Simulation summary

* UNiC2 (#129): DFT (r2SCAN) volumetric mass density 11.85 g/cm^3, formation energy with respect to competing phases 20 meV atom⁻¹, cohesive energy (E_coh) 6.54 eV/atom, density of states at the Fermi level 0.28 per eV per atom